Simulation summary

Compound, Space group, Case, Functional, Remark, Result
amorphous HfO2 on amorphous In2O3, -, mean line of the regular In atoms inside the amorphous In2O3 in a stack, HSE06 ΔSCF, one small model of the interface, "In 3d XPS chemical shift relative to the free InCl3 molecule (solid referred to the valence band edge of amorphous In2O3, molecule to the vacuum level) -11.24 eV"
hexagonal WC (tungsten carbide), No. 187, "freestanding 1.17 nm (11-20) film, 8-atomic-layer-thick film", PBEsol + non-self-consistent spin-orbit coupling on rescaled r²SCAN geometries, functionals differ widely on its moments, N(EF) 0.344 states/(eV atom)
glassy InGaZnO4, -, "In atom (with a share of the trapped electrons; neighbours O at 2.13, 2.16, 2.26, 2.34 and 2.47 Å; nearest metal In at 2.96 Å; 3.86 Å from the defect) at an O vacancy holding one H (charge -1; as H on metal; the missing O was bonded to 3 In; nearest metals In at 1.9 Å, In at 2.0 Å, In at 2.2 Å, Zn at 3.0 Å and In at 3.1 Å)", r²SCAN ΔSCF, "not checked against measurements; a learned potential made the glass; it may ionize in a larger cell; metals trap two of the electrons, and in HSE06 such forms are almost never as stable as charge +1; without the cell's charged background, about 0.2 eV higher per unit of positive charge", core-electron binding energy shift ΔCEBE of In 3d from the In mean in the defect-free film -0.08 eV
bare Rh(111), -, "O atom (bonded to H and C) of intact adsorbed EtCOOH, coverage 1.01 per nm²", r²SCAN ΔSCF on r²SCAN+rVV10 geometries, "its lab check passed, but had no case like this", "O 1s core-level binding energy (CLBE, Fermi-level reference, aligned to one measured peak) 533.16 eV"
gas-phase dissociative electron attachment e⁻ + Bi(OtBu) → Bi⁻ + OtBu, -, -, PBE0-D3(BJ)//ωB97X-D3(BJ), not checked against measurements, 0 K thermochemical limit for the reaction 1.12 eV
the reaction Ru(C6H6)(chd)* → Ru(chd)* + C6H6* on Al-terminated RuAl(100), -, "chd: 1,3-cyclohexadiene", RPBE//rev-vdW-DF2, "only an estimate, as no saddle converged", TS energy vs. gas-phase reactant 1.85 eV
reaction 3/2 Ru(s) + O3(g) → 3/2 RuO2(s), -, -, RPBE//rev-vdW-DF2, not checked against measurements, "ΔE_elec of reaction -5.23 eV; Gibbs reaction energy at 200 °C, all gases at 1 bar each -4.15 eV; Gibbs reaction energy at 300 °C, all gases at 1 bar each -3.94 eV; Gibbs reaction energy at 400 °C, all gases at 1 bar each -3.73 eV"
aqueous cleavage of the Ge-Ge bond of GeH2(GeH3)-GeH3 (a cluster model of germanium) by HF with H3O⁺, -, "direct reaction with 1 M pre-associated etchant without forming an adduct, 3 extra explicit solvent waters", LC-ωPBE-D3(BJ)/SMD//B3LYP-D4, this method missed its lab check; the change with temperature is unreliable; ωB97M-V's barriers for Ge and SiGe are far above those from measured etch rates, lg(k/s⁻¹) per bond from Eyring theory at 80 °C and c(preassociated etchant) = 1 mol/L -16.4
vacuum-separated Hf0.5Zr0.5O2 (-111) slab containing 5 cation layers and constructed from the monoclinic structure (space group P21/c), -, "clean slab, biaxial strain ε = -1.5%, Hf planes alternating with Zr planes", PBEsol on r²SCAN+rVV10 geometries, not checked against measurements, "surface energy σ (mean of both faces, relative to the equally strained crystal) 1.07 J/m²; E_rel (ref. bulk m-phase, P21/c, at zero strain) 303.2 meV per cation; parent-crystal energy at the film's strain, referenced to the bulk monoclinic P21/c phase at zero strain 17.8 meV per cation; magnitude of the vacuum potential step across the slab 0.03 eV"
amorphous Al2O3 film surface with an areal OH density of 7.2/nm², -, "MoO2Cl2 adsorbed on a full inhibitor layer of hexafluoroacetylacetone (enol) (bound by Hhfac + OH* → C5HO2F6* + H2O; 2.7 per nm²), 1.11 nm² supercell, gas pressure 10 Pa", transition-state theory on r²SCAN+rVV10, not checked against measurements; one patch of a glass that a learned potential made; the slab has a lower form; with estimated vibrations, "log10 θeq of the intact molecule at 400 °C, neglecting reactions -9.7"
dissociation of adsorbed SiClF into adsorbed SiF and adsorbed Cl on the Si-terminated (021) surface of C49-TiSi2 (indexed with a < c < b), -, -, optB88-vdW//rev-vdW-DF2, the same calculation in rev-vdW-DF2 missed its lab check, activation energy from the adsorbed reactant 0.56 eV
adsorbed Si3H8 + adsorbed Cl → adsorbed SiH3SiH2SiH2 + adsorbed HCl on Si-terminated TaSi2(10-12), -, -, RPBE//rev-vdW-DF2, "only an estimate, as no saddle converged", "ETS − EIS, with the reactants adsorbed separately as the initial state 0.78 eV"
gas-phase reaction Mo(NtBu)2(NMe2)2 + H2 → Mo(NtBu)2H(NMe2) + HNMe2, -, -, PBE0-D3(BJ), not checked against measurements, "molar enthalpy of reaction, Δ_rH_m, at 298 K 46.8 kJ mol⁻¹; ΔS_rxn at 298 K and 1 bar 55 J/(mol K)"
H adatom on Si/Ti-terminated Ti5Si3(0001), -, -, optB88-vdW//rev-vdW-DF2, the same calculation in rev-vdW-DF2 missed its lab check; the program warned about an electronic state, H2(g)-referenced formation energy -1.32 eV
clean W(110) surface, -, "C atom (in C4H10AlO; bonded to 3 H and Al) of reacted AlMe2(OiPr) (split into C4H10AlO (on W) and CH3 (on W)), at a coverage of 0.88/nm²", RPBE ΔSCF on r²SCAN+rVV10 geometries, "not checked against measurements; other products may be lower; a charge-transfer final state, so the main line may lie higher", "ΔBE (C 1s, adsorbate-free surface WF added) vs. C bonded to 3 H and Al in the gas-phase DMAI monomer, AlMe2(OiPr) -1.19 eV"
"aniline adsorbed on a free monolayer of MoS2, with one top S in 16 missing", -, "intact molecule, surface coverage 0.72 nm^-2", rev-vdW-DF2//r²SCAN+rVV10, not checked against measurements, Ead (negative values indicate attraction to the surface) -0.61 eV
amorphous oxide with a metal composition of In:Ga:Zn = 10:1:1, -, "O atom (neighbours Zn at 1.94 Å (which has 4 O), Ga at 1.99 Å (5 O), In at 2.19 Å (6 O), In at 2.37 Å (6 O); 1.52 Å from the defect) at an O vacancy (charge +2; the missing O was bonded to 3 In and 1 Zn; nearest metals Zn at 2.1 Å, In at 2.2 Å, In at 2.3 Å, In at 2.3 Å and Ga at 3.4 Å)", LAK ΔSCF on r²SCAN geometries, "not checked against measurements; a learned potential made the glass; without the cell's charged background, about 0.2 eV higher per unit of positive charge", core-electron binding energy shift ΔCEBE of O 1s from the O mean in the defect-free film 0.34 eV
isolated system of one neutral bromine atom and one neutral tin atom, -, "lowest-energy state found, classical scattering from the repulsive branch, as a function of c.m. collision energy", scalar-relativistic PBE0, not checked against measurements, diffusion cross-section Q⁽¹⁾ at E = 100 eV 4.97 Å²; diffusion cross-section Q⁽¹⁾ at E = 300 eV 3.12 Å²; diffusion cross-section Q⁽¹⁾ at E = 1000 eV 1.75 Å²; diffusion cross-section Q⁽¹⁾ at E = 3000 eV 0.912 Å²
diamond-cubic germanium, No. 227, "vanadium hopping between interstitial positions, path: the lowest for long-range travel, charge +1", HSE06, a doubtful electronic state, diffusion barrier 0.65 eV
zinc blende SiGe, -, "Fe atom occupying a Si lattice site (Fe_{Si}), atomically ordered alloy, net magnetization 4 μB/cell (q = 0), 5 μB/cell (q = -1)", HISS, "the spin is unsure; from an extrapolated curve; such barriers missed their lab check, and real ones can be far lower", classical barrier for hole capture at charge state -1 (configuration-coordinate diagram) 0.24 eV
wurtzite AlN with Sc on 8.33% of the cation sites, -, "(0001) film at -3% biaxial strain, one quasi-random Al44Sc4N48 cell, uniform polarization reversal through the layered hexagonal structure", PBEsol, -, Ps along c (ΔP/2) 144.2 μC cm⁻²
anatase (titania), -, "Cr atom occupying a Ti lattice site (Cr_{Ti}), lowest-energy structure taken separately for each charge", r²SCAN, the supercell may bias an open shell's anisotropy; not checked against measurements, "lowest eigenvalue of the elastic dipole tensor in charge state -1, with the Fermi level at the VBM (positive for lattice expansion) -2.9 eV; elastic dipole tensor, middle principal component, q = -1, EF at VBM, positive if the defect expands the lattice 1.9 eV; maximum principal elastic dipole, charge -1, EF − E_VBM = 0 (positive for expansion) 1.9 eV"
single V atom on freestanding 1H-WSe2 monolayer with one Se vacancy in the top Se layer, -, -, HSE06+rVV10 on r²SCAN+rVV10 geometries, the same calculation in r2SCAN+rVV10 missed its lab check, "adsorption energy at the most stable site, relative to the isolated atom (positive = bound) 3.70 eV; saddle-point energy for passing through, measured from the free-atom limit -0.40 eV; energy of the most strongly bound site measured from the adatom state on the pristine sheet -2.49 eV; transition-state energy of through-layer migration, adatom on the pristine layer as reference 0.81 eV"
Ti(HF)NF3* formation from Ti(NH)F4* on N/Ti-terminated TiN(100), -, -, r²SCAN+rVV10//rev-vdW-DF2, this method puts whole depositions too far uphill, ΔE of reaction with adsorbates at infinite separation 1.71 eV